Computed values

Within HISS, Se substituting for O (Se_O) in bixbyite In2O3 (μ_tot(q = +2) = 0 μB, μ_tot(q = +1) = 1 μB) (remark: one charge is never the lowest (negative U); the host also self-traps holes; such values missed their lab check) is found to have a vertical luminescence energy for valence-band hole capture, initial defect charge +1 of 0.45 eV. Within DFT-HSE06, the vacancy–Zr complex (V_O–Zr_Ga) in β-Ga2O3 (space group C2/m) (with the Ga site 6-coordinated by O (⟨d⟩ = 2.00 Å) and the O site 3-coordinated by Ga (⟨d⟩ = 1.87 Å), net spin moment 1 μ_B at q = +2, 0 μ_B at q = +1, q = +2 metastable) (remark: one charge is never the lowest (negative U); the pair isn't bound at some charges; such energies were too low in their lab check) is found to have a vertical emission energy for radiative capture of an electron by the defect in charge state +2 of 1.22 eV and a vertical absorption energy for exciting an electron from the defect at charge +1 to the conduction band of 3.96 eV. The Ti–Mg complex (Ti_Si–Mg_Si) in 4H-SiC (on a hexagonal Si lattice site and a quasi-cubic Si lattice site, respectively, total spin moment 3 μB in the +1 charge state and 2 μB in the 0 charge state) was studied in DFT-HSE06 (remark: the spin is unsure; the pair isn't bound at some charges; such energies were too low in their lab check), where its vertical emission energy for radiative capture of an electron by the defect in charge state +1 equals 2.69 eV and its vertical absorption energy for exciting a valence band electron to the defect at charge +1 equals 0.46 eV. The vacancy–W complex (V_Hf–W_Hf) in monoclinic HfO2 (μ_tot(q = -2) = 0 μB, μ_tot(q = -3) = 1 μB) was studied in DD-r2SCAN (remark: the host also self-traps holes; such values missed their lab check), where its vertical luminescence energy for valence-band hole capture, initial defect charge -3 equals 3.26 eV and its vertical absorption energy for exciting a valence band electron to the defect at charge -2 equals 5.28 eV. Within DD-r2SCAN, Sn on C's site next to a vacancy of C in C (space group Fd-3m) (net spin 1 μB at charge -1 and 0 μB at charge -2) (remark: such values missed their lab check) is found to have a vertical emission energy for radiative capture of an electron by the defect in charge state -1 of 2.35 eV, a vertical absorption energy for exciting an electron from the defect at charge -2 to the conduction band of 2.43 eV, a vertical luminescence energy for valence-band hole capture, initial defect charge -2 of 3.15 eV and a vertical absorption energy for exciting a valence band electron to the defect at charge -1 of 3.24 eV. Mn substituting for In (Mn_In) in ZB InP (μ_tot(q = 0) = 4 μB, μ_tot(q = -1) = 5 μB) was studied in HISS (remark: such values missed their lab check), where its vertical emission energy for radiative capture of an electron by the defect in charge state 0 equals 1.51 eV and its vertical absorption energy for exciting a valence band electron to the defect at charge 0 equals 0.22 eV. Co substituting for Y (Co_Y) in C-type Y2O3 (6-fold O-coordinated Y site, mean distance 2.28 Å, total magnetic moment 5 μB for q = +3 and 6 μB for q = +2) was studied in DD-r2SCAN (remark: the same atoms are lower as another defect; may be a broken-symmetry spin state; the spin is unsure; a lower electronic state was found; such values missed their lab check), where its vertical emission energy for radiative capture of an electron by the defect in charge state +3 equals 4.39 eV. Hg substituting for Ge (Hg_Ge) in tetragonal GeO2 (μ_tot(q = 0) = 2 μB, μ_tot(q = -1) = 1 μB) was studied in DFT-HSE06 (remark: such energies were too low in their lab check), where its vertical emission energy for radiative capture of an electron by the defect in charge state 0 equals 1.25 eV, its vertical absorption energy for exciting an electron from the defect at charge -1 to the conduction band equals 2.91 eV, its vertical luminescence energy for valence-band hole capture, initial defect charge -1 equals 0.86 eV and its vertical absorption energy for exciting a valence band electron to the defect at charge 0 equals 2.52 eV. Cr substituting for Al (Cr_Al) in rhombohedral AlLaO3 (space group R-3c) (μ_tot(q = +2) = 1 μB, μ_tot(q = +1) = 2 μB) was studied in DFT-r2SCAN (remark: such energies were too low in their lab check), where its vertical emission energy for radiative capture of an electron by the defect in charge state +2 equals 3.35 eV and its vertical absorption energy for exciting a valence band electron to the defect at charge +2 equals 1.04 eV. Within DFT-HSE06, Cu on Zr's site in monoclinic ZrO2 (space group P21/c) (net spin 2 μB at charge +1 and 1 μB at charge 0) (remark: the same atoms are lower as another defect; such energies were too low in their lab check) is found to have a vertical emission energy for radiative capture of an electron by the defect in charge state +1 of 3.75 eV. Within DFT-HSE06, the vacancy–P complex (V_Si–P_Si) in zinc blende SiGe (chemically ordered alloy, total spin moment of 1 μ_B in the 0 charge state and 2 μ_B in the -1 charge state) (remark: the spin is unsure; the same atoms are lower as another defect; such energies were too low in their lab check) is found to have a vertical emission energy for radiative capture of an electron by the defect in charge state 0 of 0.46 eV, a vertical absorption energy for exciting an electron from the defect at charge -1 to the conduction band of 0.71 eV, a vertical luminescence energy for valence-band hole capture, initial defect charge -1 of 0.38 eV and a vertical absorption energy for exciting a valence band electron to the defect at charge 0 of 0.63 eV. Ti substituting for Hf (Ti_Hf) in HfSiO4 (space group I4_1/amd) (μ_tot(q = 0) = 0 μB, μ_tot(q = -1) = 1 μB) was studied in DFT-r2SCAN (remark: such energies were too low in their lab check), where its vertical emission energy for radiative capture of an electron by the defect in charge state 0 equals 1.72 eV, its vertical absorption energy for exciting an electron from the defect at charge -1 to the conduction band equals 3.45 eV, its vertical luminescence energy for valence-band hole capture, initial defect charge -1 equals 2.54 eV and its vertical absorption energy for exciting a valence band electron to the defect at charge 0 equals 4.27 eV. The vacancy–F complex (V_O–F_O) in alpha-quartz SiO2 (overall spin moment 1 μB when the defect charge is 0, 0 μB when it is -1, metastable arrangement when it is -1) was studied in HISS (remark: such values missed their lab check), where its vertical emission energy for radiative capture of an electron by the defect in charge state 0 equals 0.43 eV, its vertical absorption energy for exciting an electron from the defect at charge -1 to the conduction band equals 3.38 eV, its vertical luminescence energy for valence-band hole capture, initial defect charge -1 equals 5.60 eV and its vertical absorption energy for exciting a valence band electron to the defect at charge 0 equals 8.54 eV. Cu substituting for Zn (Cu_Zn) in zinc blende ZnSe (μ_tot(q = 0) = 1 μB, μ_tot(q = -1) = 0 μB) was studied in HISS (remark: such values missed their lab check), where its vertical emission energy for radiative capture of an electron by the defect in charge state 0 equals 1.91 eV, its vertical absorption energy for exciting an electron from the defect at charge -1 to the conduction band equals 2.36 eV, its vertical luminescence energy for valence-band hole capture, initial defect charge -1 equals 0.50 eV and its vertical absorption energy for exciting a valence band electron to the defect at charge 0 equals 0.95 eV. Within DFT-HSE06, a vacancy on the Be sublattice (V_Be) in bromellite (BeO) (μ_tot(q = 0) = 2 μB, μ_tot(q = -1) = 1 μB) (remark: such energies were too low in their lab check) is found to have a vertical emission energy for radiative capture of an electron by the defect in charge state 0 of 6.82 eV, a vertical absorption energy for exciting an electron from the defect at charge -1 to the conduction band of 8.70 eV, a vertical luminescence energy for valence-band hole capture, initial defect charge -1 of 0.86 eV and a vertical absorption energy for exciting a valence band electron to the defect at charge 0 of 2.74 eV. Within DFT-HSE06, Mg substituting for Ti (Mg_Ti) in anatase TiO2 (space group I4_1/amd) (μ_tot(q = +1) = 1 μB, μ_tot(q = 0) = 0 μB) (remark: the same atoms are lower as another defect; such energies were too low in their lab check) is found to have a vertical emission energy for radiative capture of an electron by the defect in charge state +1 of 1.29 eV. Within DFT-r2SCAN, the H–C complex (H_i–C_O) in ZrHfO4 (space group Pc) (O site, 1 Hf + 2 Zr neighbours at a mean 2.11 Å, net moment 0 μB at charge +1 and 1 μB at charge 0) (remark: a lower electronic state was found; one charge is never the lowest (negative U); the host also self-traps holes; such energies were too low in their lab check) is found to have a vertical luminescence energy for valence-band hole capture, initial defect charge 0 of 0.13 eV. Within DFT-HSE06, H at an interstitial site (H_i) in zinc blende AlAs (μ_tot(q = 0) = 1 μB, μ_tot(q = -1) = 0 μB) (remark: one charge is never the lowest (negative U); such energies were too low in their lab check) is found to have a vertical emission energy for radiative capture of an electron by the defect in charge state 0 of 0.70 eV and a vertical absorption energy for exciting a valence band electron to the defect at charge 0 of 1.38 eV. Within DFT-r2SCAN, Pt on Al's site in wurtzite AlN (space group P63mc) (net spin 2 μB at charge +1 and 3 μB at charge 0) (remark: such energies were too low in their lab check) is found to have a vertical emission energy for radiative capture of an electron by the defect in charge state +1 of 2.94 eV, a vertical absorption energy for exciting an electron from the defect at charge 0 to the conduction band of 4.38 eV, a vertical luminescence energy for valence-band hole capture, initial defect charge 0 of 0.52 eV and a vertical absorption energy for exciting a valence band electron to the defect at charge +1 of 1.97 eV. Within HISS, Mg substituting for Sc (Mg_Sc) in cubic Sc2O3 (space group Ia-3) (Sc site with O coordination number 6 and average bond distance 2.12 Å, supercell moment 1 μB for charge 0, 0 μB for charge -1, metastable atomic arrangement for charge 0) (remark: the same atoms are lower as another defect; such values missed their lab check) is found to have a vertical emission energy for radiative capture of an electron by the defect in charge state 0 of 3.89 eV and a vertical absorption energy for exciting a valence band electron to the defect at charge 0 of 2.77 eV. Within DFT-HSE06, N substituting for O (N_O) in zircon-type ZrSiO4 (overall spin moment 0 μB when the defect charge is +5, 1 μB when it is +4, metastable arrangement when it is +4) (remark: it has rearranged away from the named sites; the same atoms are lower as another defect; a lower electronic state was found; an unsure charge correction; such energies were too low in their lab check) is found to have a vertical emission energy for radiative capture of an electron by the defect in charge state +5 of 3.80 eV and a vertical absorption energy for exciting a valence band electron to the defect at charge +5 of 2.65 eV. Li on Ga's site next to Sc on Ga's site in wurtzite GaN (space group P63mc) (net spin 1 μB at charge -1 and 0 μB at charge -2) was studied in DFT-HSE06 (remark: such energies were too low in their lab check), where its vertical emission energy for radiative capture of an electron by the defect in charge state -1 equals 1.32 eV, its vertical absorption energy for exciting an electron from the defect at charge -2 to the conduction band equals 2.64 eV, its vertical luminescence energy for valence-band hole capture, initial defect charge -2 equals 0.57 eV and its vertical absorption energy for exciting a valence band electron to the defect at charge -1 equals 1.90 eV. The vacancy–Si complex (V_In–Si_Ga) in ZnGaInO4 (space group P2/m) (with cation order, In site, 6×O, ⟨d⟩ = 2.19 Å, m = 1 μB (q = +1), 2 μB (q = 0), metastable structures for q = +1 and q = 0) was studied in DFT-HSE06 (remark: the same atoms are lower as another defect; may be a broken-symmetry spin state; one charge is never the lowest (negative U); depends on the cell's size; such energies were too low in their lab check), where its vertical emission energy for radiative capture of an electron by the defect in charge state +1 equals 2.27 eV and its vertical absorption energy for exciting a valence band electron to the defect at charge +1 equals 0.74 eV. Within DD-r2SCAN, Co substituting for Mg (Co_Mg) in MgO (space group Fm-3m) (μ_tot(q = 0) = 3 μB, μ_tot(q = -1) = 2 μB) (remark: such values missed their lab check) is found to have a vertical emission energy for radiative capture of an electron by the defect in charge state 0 of 0.85 eV, a vertical absorption energy for exciting an electron from the defect at charge -1 to the conduction band of 3.41 eV, a vertical luminescence energy for valence-band hole capture, initial defect charge -1 of 5.22 eV and a vertical absorption energy for exciting a valence band electron to the defect at charge 0 of 7.77 eV. Antisite N on the B sublattice (N_B) in cubic BN (μ_tot(q = +2) = 0 μB, μ_tot(q = +1) = 1 μB) was studied in DFT-r2SCAN (remark: such energies were too low in their lab check), where its vertical emission energy for radiative capture of an electron by the defect in charge state +2 equals 1.66 eV and its vertical absorption energy for exciting a valence band electron to the defect at charge +2 equals 3.34 eV. Within DFT-r2SCAN, a vacancy on the Al sublattice (V_Al) in theta-Al2O3 (space group C2/m) (Al site with O coordination number 4 and average bond distance 1.77 Å, supercell moment 2 μB for charge -1, 1 μB for charge -2, metastable atomic arrangement for charge -2) (remark: such energies were too low in their lab check) is found to have a vertical emission energy for radiative capture of an electron by the defect in charge state -1 of 3.20 eV, a vertical absorption energy for exciting an electron from the defect at charge -2 to the conduction band of 4.84 eV, a vertical luminescence energy for valence-band hole capture, initial defect charge -2 of 0.73 eV and a vertical absorption energy for exciting a valence band electron to the defect at charge -1 of 2.37 eV. Within DFT-r2SCAN, the H–Si complex (H_i–Si_N) in beta-Si3N4 (space group P6_3/m) (3-fold Si-coordinated N site, mean distance 1.74 Å, total magnetic moment 1 μB for q = +1 and 0 μB for q = 0) (remark: one charge is never the lowest (negative U); such energies were too low in their lab check) is found to have a vertical emission energy for radiative capture of an electron by the defect in charge state +1 of 2.81 eV and a vertical absorption energy for exciting a valence band electron to the defect at charge +1 of 2.18 eV. Pt at an interstitial site (Pt_i) in diamond cubic Si (space group Fd-3m) (μ_tot(q = +1) = 1 μB, μ_tot(q = 0) = 0 μB) was studied in HISS (remark: such values missed their lab check), where its vertical emission energy for radiative capture of an electron by the defect in charge state +1 equals 1.09 eV and its vertical absorption energy for exciting a valence band electron to the defect at charge +1 equals 0.33 eV.